DFT results

r²SCAN run on Cu substituting for Si at the coincidence interface of Si-terminated NiSi2(111) with Ti-terminated TiN(111), substituting for Si 2.6 Å from the interface plane, one solute atom per 0.88 nm², matched at 7:12 surface cells, rotated by 10.9°, TiN strained by -2.8% and -2.8% (remark: not checked against measurements; an idealized interface, with no sites tried inside the TiN) finished: segregation energy relative to a substitutional site in bulk NiSi2 (negative = favorable segregation) = 0.49 eV
r²SCAN run on Mn substituting for Si at the coincidence interface of Si-terminated NiSi2(111) with O-terminated α-quartz SiO2(0001), substituting on the most compressed Si site, one solute atom per 0.88 nm², matched at 7:4 surface cells, rotated by 19.1°, SiO2 strained by 2.4% and 2.4% (remark: not checked against measurements; an idealized interface, with no sites tried inside the SiO2; the partner has distorted) finished: segregation energy relative to a substitutional site in bulk NiSi2 (negative = favorable segregation) = 1.56 eV